Computed values

Crystal & Symmetry & System & Method & Remark & Result \\
\hline
VSi3 & Pm-3n & - & PW91 & doubtful & spin polarization near the Fermi level -58.76 % \\
ordered Sn1.5Ge0.5SiN4 & Pm & - & PET-MAD-S 1.6 (machine-learned potential) & - & isotropic shear modulus μ (Hill approximation) 55.34 GPa; polycrystalline Young's modulus (Hill) 142.2 GPa \\
MgCd3O4 & P-43m & - & MACE-MPA-0 (machine-learned potential) & - & formation energy -1.5 eV/atom \\
marcasite-type osmium diphosphide & - & - & DFT-r2SCAN & - & frequency of the lowest Γ-point optical mode (negative values denote imaginary frequencies) 157.9 cm⁻¹ \\
Mg3GeO4 & Cm & at 6 GPa & rev-vdW-DF2 & - & calculated minimum vertical band gap 2.693 eV \\
ordered Hf0.5Zr0.5Cl4 & P2 & - & PBE+D3(BJ) & doubtful & hole effective mass mh* harmonically averaged over directions 2.056 m₀ \\
Cs2LiInCl6 & Fm-3m & - & DFT-PBEsol & doubtful & hole effective mass mh* harmonically averaged over directions 1.325 m₀ \\
NaLaZr2O6 & P4/mmm & at 4 GPa & DFT-PBE & - & calculated band gap 3.2 eV \\